Computed values

ScNiBi (F-43m), on the lattice of ScNiSb; r2SCAN meta-GGA; K0: 132 GPa
Ba1 P2 Pb2 (P-3m1, No. 164); GGA-PBEsol; c44: 9.62 GPa; isotropic Poisson ratio (VRH): 0.296; longitudinal acoustic velocity (polycrystalline average): 2.793 km/s; transverse acoustic velocity vT in polycrystalline form: 1.503 km/s; θD^el: 160.8 K
monoclinic silver(I) carbonate, under uniaxial strain of -0.8% in the [010] direction; WC (remark: doubtful); orientationally averaged effective hole mass (harmonic average): 1.162 m0
ZrN (zirconium mononitride) (P63/mmc, No. 194), under uniaxial strain of +1% in the [0001] direction; r2SCAN meta-GGA; lattice parameter a: 3.181 angstrom; unit-cell edge length c: 5.543 angstrom; calculated density: 7.194 g/cm^3; ⟨dNN⟩: 2.301 angstrom; shortest N nearest-neighbour distance: 2.301 angstrom; distance from nitrogen to the furthest atom in its first coordination sphere: 2.301 angstrom; vs measured: unstrained ZrN (Fm-3m): density = 7 g/cm³ (ceramic, true specific gravity)
Al1 Ga2 Sb3 (P3m1, No. 156); PBEsol+D3; c13: 28.17 GPa; c33: 108.6 GPa; c44: 27.37 GPa
Ir1 O3 Ti1 (R3, No. 146); LAK (remark: doubtful: it includes the strain energy of another functional's geometry); E_form: -1.91 eV/atom
Sc2InGaO6 (R3), +2.4% uniaxial strain along [11-20]; DFT-LDA; calculated band gap: 3.08 eV
Co3 Ni1 Si8 (Pmmm, No. 47), (001) in-plane biaxial strain of +3%; DFT-LDA (remark: doubtful: the average over energy may be far from the value at the Fermi level itself, and can even change the other way); electronic density of states near the Fermi level (within about 0.4 eV): 0.291 states/eV per atom